FeAl3N4 in P63mc by PBEsol -> E_form -0.97 eV atom⁻¹
Hf2CO in R-3m by r2SCAN -> E_form -1.89 eV atom⁻¹
BaAgN (barium silver nitride) in P42/mmc by r2SCAN+rVV10 -> E_form -0.29 eV atom⁻¹
nonacobalt octasulfide (Co9S8) in Fm-3m by r2SCAN -> E_form -0.43 eV atom⁻¹ [measured: formation enthalpy = -820 kJ/mol]
Li2LaScCd2Sb4 in P-3m1 by PBEsol -> E_form -0.60 eV atom⁻¹
LaCu9Zn4 in I4/mcm by r2SCAN -> E_form -0.16 eV atom⁻¹
BaLaMgTaN4 in P21/c by r2SCAN -> E_form -1.35 eV atom⁻¹
RaPbDyTaO6 in P21/c by r2SCAN -> E_form -3.01 eV atom⁻¹
Hf2Pt2InSb (hafnium platinum indium antimonide) in I-42d by r2SCAN -> E_form -1.04 eV atom⁻¹
Sr16NiGa4Si27 (strontium nickel gallium silicide) in P-6m2 by r2SCAN+rVV10 -> E_form -0.47 eV atom⁻¹
TlMoO4 (thallium molybdenum oxide) in P-3 by r2SCAN -> E_form -1.69 eV atom⁻¹
Hf3Ru3As2Te in P-62m by r2SCAN+rVV10 -> E_form -0.72 eV atom⁻¹